| formula | space group | system | theory | remark | result |
|---|---|---|---|---|---|
| Mo1 Ta3 | P4/nmm | - | HSE06 hybrid DFT | - | density of states within about 0.2 eV of the Fermi level 0.941 states/eV per atom |
| Hf3 S2 Se1 Te3 | Cm | neutral hafnium vacancy (VHf) (next to 3 S, 2 Se and 1 Te), 27-atom host supercell, chemical potentials taken from the elemental phases | optB88-vdW | doubtful: it includes the strain energy of another functional's geometry | formation energy 5.4 eV |